{"formula": "(41-54) twin interface in MoP (WC type)", "xc": "r²SCAN", "remark": "not checked against measurements", "work of separation relative to the crystal's relaxed free surfaces [J/m^2]": 2.65, "ideal brittle fracture energy of the perfect lattice on the GB planes [J/m^2]": 4.48}
{"formula": "sapphire (Al2O3)", "case": "osmium dopant on an aluminum site, total magnetic moment 2 μB for q = +3 and 3 μB for q = +2", "xc": "r²SCAN", "remark": "one charge would lose its carrier to a band; from an extrapolated curve; such values missed their lab check", "ΔE_rel at q = +3, initial geometry q = +2 [eV]": 0.83, "S (q = +3, from the q = +2 geometry)": 11}
{"formula": "Si3Ge (P-4m2) with Bi on 4.17% of the Si sites (1.5×10²¹ cm⁻³)", "case": "ordered alloy, periodic array of neutral dopants, site beside 2 Si and 2 Ge, at the undoped r2SCAN lattice, site symmetry mm2, no spin-orbit coupling", "xc": "HSE06 on r²SCAN geometries", "remark": "this method missed its lab check; another form is close in energy, and other methods may prefer it", "c-axis electron conductivity mass of the pristine host under equivalent rigid-band n-type doping [m_e]": 0.470, "rigid-band optical mass m*_opt perpendicular to c of the undoped crystal at matched electron density [m_e]": 0.435}
{"formula": "mono-H-terminated Si(111), one H per top-layer Si", "case": "etch step (*Si)SiCl3 → *SiCl + SiCl2(g) (SiCl2 leaving), surface unit cell of 1.15 nm²", "xc": "ωB97M-V//r²SCAN+rVV10 with a CCSD(T) cluster correction", "remark": "r2SCAN+rVV10 missed its lab check on barriers", "activation energy [eV]": 2.06, "reverse barrier from the adsorbed products [eV]": 0.39, "highest overall barrier between any state and a later state, with the desorption step counted [eV]": 2.06}
{"formula": "Ru(0001), with a full layer of H in fcc hollows", "case": "reaction aniline → NHPh* + H* (by N-H scission), 1.01 nm² cell, gas at 10 Pa", "xc": "transition-state theory on r²SCAN+rVV10", "remark": "this method missed its lab check on sticking probabilities; assumes that the H is carried off", "log10 of the net turnover frequency in s⁻¹ at 150 °C, neglecting competing reactions": -13.4, "log10 of the net turnover frequency in s⁻¹ at 250 °C, neglecting competing reactions": -10.9, "log10 of the net turnover frequency in s⁻¹ at 350 °C, neglecting competing reactions": -9.2, "log10 of the net turnover frequency in s⁻¹ at 450 °C, neglecting competing reactions": -7.9}
{"formula": "a-In-Ga-O (cation ratio In:Ga = 1:1)", "case": "O atom (bonded to 2 In and 1 Ga; 2.90 Å from the defect) at an O vacancy (charge 0; the missing O was bonded to 3 Ga; nearest metals Ga at 1.5 Å, Ga at 1.7 Å, Ga at 2.5 Å, In at 3.0 Å and Ga at 3.3 Å)", "xc": "r²SCAN", "remark": "such values missed their lab check; a learned potential made the glass", "¹⁷O quadrupole coupling constant (C_Q) [MHz]": 5.57, "asymmetry parameter η of the electric field gradient tensor": 0.35}
{"formula": "CuAl", "sg": "C2/m", "case": "off-center H on the Cu site, Cu 2a site, β = 125°", "xc": "PBEsol + defect scattering theory", "remark": "not checked against measurements", "average residual resistivity per at.% over crystal directions, dilute limit [μΩ cm per at.%]": 5.15}
{"formula": "alpha-quartz SiO2", "sg": "P3_221", "case": "oxygen vacancy, charge +1, spin 1/2, about C1 symmetry, nucleus: O with 2 Si at 1.61 to 1.62 Å, 1.62 Å from the atom with the most spin, the highest in isotropic coupling's size of 3 such", "xc": "HSE06", "remark": "this charge is never the stable one", "isotropic hyperfine parameter a for ¹⁷O [MHz]": -94.9, "axial component of the ¹⁷O hyperfine tensor, (A∥ − A_iso)/2 [MHz]": -8.27, "oxygen-17 quadrupole coupling constant (QCC) [MHz]": -5.39, "η_Q": 0.15, "spin-up minus spin-down electron count in the atom's Voronoi cell [electrons]": 0.061, "spin-up minus spin-down s occupation in the atom's PAW sphere [electrons]": 0.011}
{"formula": "removal of NH2 from gaseous CoF(NH2) to leave CoF", "xc": "r²SCAN-D4//ωB97X-D3(BJ)", "remark": "not checked against measurements; an electronic state is unsure; a ground state's spin is unsure", "0 K bond dissociation energy [eV]": 3.59}
{"formula": "4H-SiC", "case": "pair made of a carbon vacancy and a phosphorus dopant on a carbon site, 4H polytype, charge 0, spin 1/2, on the hexagonal site of C and the quasi-cubic site of C, about Cs symmetry, nucleus: P with 4 Si at 2.14 to 2.26 Å, part of the defect, 3.4 Å from the atom with the most spin", "xc": "HSE06", "remark": "this charge is never the stable one", "spin-up minus spin-down electron count in the atom's Voronoi cell [electrons]": 0.006, "spin-up minus spin-down s occupation in the atom's PAW sphere [electrons]": -0.001, "PAW-sphere p spin population of the atom [electrons]": -0.003, "integrated d spin density inside the atomic PAW sphere [electrons]": 0.002}
{"formula": "a-In–Ga–Zn–O with cation ratio In:Ga:Zn = 1:3:6", "case": "O atom (bonded to 1 Ga and 3 Zn; 3.48 Å from the defect) at interstitial H (charge +1; as a hydroxyl; nearest metals Ga at 2.4 Å, Zn at 2.4 Å, Ga at 2.6 Å, In at 2.9 Å and Ga at 3.1 Å)", "xc": "r²SCAN", "remark": "not checked against measurements; a learned potential made the glass; without the cell's charged background, about 0.2 eV higher per unit of positive charge; with the core hole its sign may differ", "initial-state contribution to the O 1s binding energy shift from the average over O atoms in the defect-free film [eV]": 0.58, "O 1s binding energy shift without final-state effects, relative to the same atom in the absence of the defect [eV]": 0.13}
{"formula": "the product complex of the gas-phase ligand exchange Pt(CH3)2(cod) + AlH3 → PtH(CH3)(cod) + AlH2(CH3)", "case": "singlet; cod: 1,5-cyclooctadiene", "xc": "ωB97X-D3(BJ)", "entropy with respect to the infinitely separated reactants (298 K, 1 bar) [J/(mol K)]": -152.4, "d(Pt–Al) of the additional bond between the reactants [angstrom]": 2.51, "Pt-Al Mayer bond order (extra bond between the reactants)": 0.39, "d(Pt–H) of the additional bond between the reactants [angstrom]": 1.78, "Pt-H Mayer bond order (extra bond between the reactants)": 0.42, "sum of Hirshfeld atomic charges Σq over the fragment from reactant 1 [e]": 0.08}
{"formula": "one Sn atom on free-standing pristine monolayer 1H-MoTe2", "case": "where it lands", "xc": "r²SCAN+rVV10", "remark": "this method missed its lab check", "perpendicular distance from the mid-plane of the sheet [angstrom]": 4.56}
{"formula": "Pt lattice-matched in-plane to an Rh(110) substrate", "xc": "RPBE", "remark": "the same calculation in r2SCAN+rVV10 missed its lab check on wetting", "energy change per atom on transferring metal from its unstrained bulk to monolayer 1 (negative when it wets) [eV]": -0.32, "formation energy per atom of monolayer 2 relative to the unstrained bulk metal [eV]": -0.06, "formation energy per atom of monolayer 3 relative to the unstrained bulk metal [eV]": 0.05, "change in surface energy on adding the first monolayer, relative to the bulk metal [J/m^2]": -0.48, "first-layer binding energy per atom with respect to isolated gas-phase atoms (positive if bound) [eV]": 5.15, "burial energy per atom of the first monolayer, below the substrate's top layer [eV]": 0.21}
{"formula": "surface reaction Mo(NH2)I3(ads) → Mo(NH2)I2(ads) + I(ads) on the Mo/N-terminated (001) plane of β-Mo2N", "xc": "rev-vdW-DF2", "remark": "the program warned about an electronic state; further bonds break past the saddle", "Mo-I bond length in the transition state (breaking bond) [angstrom]": 3.27, "magnitude of the TS imaginary frequency with the slab atoms held fixed [cm⁻¹]": 50, "net atomic Bader charges summed over the adsorbate in the transition state [e]": -1.01, "ΔZPE‡ (forward) [eV]": -0.02}
{"formula": "4H-SiC (space group P6₃mc) with 0.781% of the Si atoms replaced by Ga (3.8×10²⁰ cm⁻³)", "case": "periodic neutral impurity centers of 3m symmetry, hexagonal site with a first shell of 4 C, pristine r2SCAN lattice vectors, non-SOC calculation", "xc": "r²SCAN", "remark": "not checked against measurements; another form is close in energy, and other methods may prefer it", "ε_v − ε_F for the undoped host with a jellium background at matched hole concentration [eV]": 0.085}
{"formula": "β-Si3N4", "sg": "P63/m", "case": "Ge on Si's site next to interstitial O, charge -1, spin 1/2, about C1 symmetry, nucleus: Si with 1 O at 1.76 Å and 4 N at 1.77 to 1.90 Å, 1.76 Å from the atom with the most spin", "xc": "HSE06", "remark": "this charge is never the stable one; the isotropic part lacks core polarization", "²⁹Si isotropic hf coupling (A_xx + A_yy + A_zz)/3 [MHz]": 29.1, "A_dip(²⁹Si) (A∥ = A_iso + 2A_dip) [MHz]": -0.56}
{"formula": "AlN(10-10), with one OH on each top Al and one H on each top N, after adsorbing 2.2 HCl per nm²", "case": "reaction HCl(g) → HCl(surface, split or whole), 0.93 nm² cell", "xc": "HSE06//r²SCAN+rVV10", "remark": "not checked against measurements; a rebuilt layer, which a real surface needn't reach; the starting surface has a lower form", "mean energy of reaction for building up this coverage from zero [eV]": -0.94, "ΔE_r averaged over the coverage interval starting at 1.1 nm⁻² and ending at this coverage [eV]": -1.31}
{"formula": "rutile cell of 16 TiO2 formula units with 2 Ti replaced with Nd and 1 O atom removed", "case": "lowest-energy configuration in the search, zero-stress geometry, symmetry P1, a ≤ b along the parent rutile axes", "xc": "LDA", "remark": "the same calculation in PBEsol on the r2SCAN+rVV10 structure missed its lab check; the rutile cell is partly reconstructed; the rutile cell can't hold a distortion that may lower it", "ε_∞,aa": 6.23, "b-axis optical permittivity": 6.30, "ε_∞ along c": 7.13}
{"formula": "a-In–Ga–Zn–O with cation ratio In:Ga:Zn = 1:3:2", "case": "Ga atom (neighbours O at 1.83, 1.86, 1.88 and 1.93 Å; nearest metal Zn at 2.79 Å; 3.61 Å from the defect) at interstitial H (charge 0; as H on metal; nearest metals Zn at 1.7 Å, Ga at 2.8 Å, Ga at 2.8 Å, Zn at 3.0 Å and Zn at 3.1 Å)", "xc": "LAK on r²SCAN geometries", "remark": "a learned potential made the glass; the structure isn't a minimum in HSE06; the isotropic part lacks core polarization; this form is never the stable one in HSE06", "isotropic average Tr(A)/3 of the ⁶⁹Ga hyperfine tensor [MHz]": -38.6, "⁶⁹Ga hyperfine tensor eigenvalue closest to zero [MHz]": -36.7, "intermediate-magnitude principal component of the gallium-69 hyperfine interaction [MHz]": -39.3, "⁶⁹Ga HFC tensor principal value of greatest magnitude [MHz]": -39.9}
{"formula": "Rh", "sg": "Fm-3m", "case": "I_i migration, path through substitutional I formed by Rh kick-out, HI/H2 atmosphere with 1 bar of each gas, ideal dilute behaviour assumed, compound formation excluded", "xc": "RPBE + harmonic transition-state theory on rescaled r²SCAN geometries and vibrations", "remark": "not checked against measurements; the small cell strains the interstitial, raising its energy; the small cell strains the saddle, raising its energy; one saddle of the network is mostly a move of host atoms, with an assumed prefactor; the barrier differs much at the rougher settings that chose the path", "log₁₀[Φ/(atoms m⁻¹ s⁻¹)] at 100 °C": -101.6, "log₁₀[Φ/(atoms m⁻¹ s⁻¹)] at 400 °C": -48.5, "log₁₀[Φ/(atoms m⁻¹ s⁻¹)] at 800 °C": -23.8}
{"formula": "the gas-phase dissociative ionization e⁻ + TeS → Te⁺ + S + 2 e⁻", "xc": "r²SCAN-D4//ωB97X-D3(BJ)", "remark": "not checked against measurements", "reaction threshold energy from thermochemistry at 0 K [eV]": 12.55}
{"formula": "bare TiN(100)", "case": "O atom (bonded to H and C, and to Ti of the surface) of intact adsorbed MeOH, coverage 0.86 per nm²", "xc": "PBEsol ΔSCF on r²SCAN+rVV10 geometries", "remark": "its lab check passed, but had no case like this", "E_B(O 1s) (E_F = 0, calibrated to one experimental line) [eV]": 534.32}
{"formula": "amorphous InGaZnO4", "case": "Zn atom (bonded to 5 O; 3.62 Å from the defect) at an O vacancy (charge +2; the missing O was bonded to 3 In and 1 Ga; nearest metals In at 2.2 Å, Ga at 2.4 Å, In at 2.4 Å, In at 2.6 Å and Ga at 3.4 Å)", "xc": "r²SCAN", "remark": "not checked against measurements; a learned potential made the glass; without the cell's charged background, about 0.2 eV higher per unit of positive charge; with the core hole its sign may differ", "initial-state contribution to the Zn 1s binding energy shift from the average over Zn atoms in the defect-free film [eV]": 0.28, "Zn 1s binding energy shift without final-state effects, relative to the same atom in the absence of the defect [eV]": 0.35}
{"formula": "(01-12) surface of InF3", "case": "reaction In* + 3 F* + SiH4(g) → In vacancy + InHF2(g) + SiH3F(g) at a top In atom (originally bonded to 6 F), surface unit cell of 1.17 nm²", "xc": "rev-vdW-DF2//r²SCAN+rVV10", "remark": "r2SCAN+rVV10 missed its lab check on which materials etch", "overall reaction energy per atom removed [eV]": 3.23}
{"formula": "gaseous SeH(iPr)", "case": "name: hydrido(isopropyl)selenium", "xc": "r²SCAN-D4//ωB97X-D3(BJ)", "remark": "not checked against measurements; not a one-electron transition, so may not be a spectrum's first strong band; the ion is at best metastable", "vertical electron detachment energy of the weakly bound anionic fragment complex [eV]": 2.15}
{"formula": "a-Si2N2O (1.7 NH2 nm⁻², 3.4 OH nm⁻², 3.4 NH nm⁻²)", "case": "etch step (*NH)2(*O)Si(OH) + HF(g) → (*NH)2SiF(OH) + *OH (HF breaking the Si-O back bond, with a neighbouring group of the surface as the proton's relay), Si center, neighbors before reaction O (1.62 Å), O (1.66 Å), N (1.70 Å) and N (1.73 Å), scission of the 1.66 Å bond, 1.18 nm² cell", "xc": "HSE06-D3(BJ)//r²SCAN+rVV10", "remark": "r2SCAN+rVV10 missed its lab check on barriers; a higher saddle may lie on the way; its edge-sharing tetrahedra may be unusually reactive; one patch of a glass that a learned potential made; one site of one small amorphous model; the saddle covers only a later part of the step; the saddle covers only part of the step; the surface is metastable, as it has a lower form", "reverse activation barrier [eV]": 2.37}
{"formula": "reactant complex of the gas-phase abstraction Pt(CH3)2(cod) + H → Pt(CH2)(CH3)(cod) + H2", "case": "doublet; cod: 1,5-cyclooctadiene", "xc": "r²SCAN-D4//ωB97X-D3(BJ)", "remark": "not checked against measurements", "H_rel (298 K, separated reactants as zero) [kJ mol⁻¹]": -104.9}
{"formula": "calcium-doped Hf0.5Zr0.5O2 in the polar Pca2_1 phase, Ca on 3.12% of cation sites with compensating V_O on 1.56% of O sites", "case": "0 GPa, Zr16Hf15CaO63 quasirandom supercell, single configuration", "xc": "PBEsol", "remark": "not checked against measurements", "a-axis lattice parameter [angstrom]": 5.245, "b-axis lattice constant [angstrom]": 5.039, "unit-cell edge c [angstrom]": 5.077}
{"formula": "TaBr5* + AlI3* → AlBrI3* + TaBr4* step on the (110) surface of Al3Ta with Al termination", "xc": "rev-vdW-DF2", "remark": "this method puts whole depositions too far uphill; a bond is so stretched that an adsorbate may be little more than its pieces", "ΔE_rxn (species adsorbed separately) [eV]": -0.57}
{"formula": "a-In–Ga–Zn–O with cation ratio In:Ga:Zn = 3:1:1", "case": "O atom (bonded to 2 In and 1 Ga; 3.63 Å from the defect) at an O vacancy (charge +2; the missing O was bonded to 2 In and 1 Ga; nearest metals Ga at 1.9 Å, In at 2.2 Å, In at 2.2 Å, In at 3.4 Å and In at 3.8 Å)", "xc": "r²SCAN", "remark": "not checked against measurements; a learned potential made the glass; includes a lasting rearrangement of the glass; without the cell's charged background, about 0.2 eV higher per unit of positive charge; with the core hole its sign may differ", "initial-state contribution to the O 1s binding energy shift from the average over O atoms in the defect-free film [eV]": 0.10, "O 1s binding energy shift without final-state effects, relative to the same atom in the absence of the defect [eV]": 0.15}
{"formula": "isolated system of one neutral zirconium atom and one neutral tantalum atom", "case": "head-on impact, CM-frame energies, lowest electronic state obtained", "xc": "scalar-relativistic Hartree-Fock", "remark": "not checked against measurements; lacks spin-orbit coupling, which matters here", "closest-approach distance at 3 eV [angstrom]": 1.909, "closest-approach distance at 10 eV [angstrom]": 1.659, "closest-approach distance at 30 eV [angstrom]": 1.437, "closest-approach distance at 100 eV [angstrom]": 1.174}